First-principles data

single V adatom on clean Si(100)-p(2×2) with buckled dimers | r2SCAN+rVV10 (remark: functionals disagree on its spin) | shortest interatomic distance to Si at the top of the lowest hopping barrier: 2.44 Å | h_TS of the easiest hop (zero at the clean surface's outermost atom): 1.26 Å | Bader charge at the saddle point of the lowest-barrier hop: 0.77 e | magnitude of the Hirshfeld atomic spin population N↑ − N↓ of the adatom at the easiest hop's saddle point: 3.03 μB